DFT results

am-InGaZnO4, Ga atom (bonded to 4 O; 3.24 Å from the defect) at an O vacancy (charge 0; the missing O was bonded to 3 In and 1 Zn; nearest metals Zn at 1.6 Å, In at 2.0 Å, In at 2.3 Å, In at 2.5 Å and Zn at 3.0 Å); r2SCAN (remark: not checked against measurements; a learned potential made the glass; with the core hole its sign may differ); Ga 1s BE shift (initial state only) vs. mean Ga BE of the defect-free film 0.04 eV; ΔE_B(Ga 1s, initial state) with respect to the same site in the defect-free cell 0.04 eV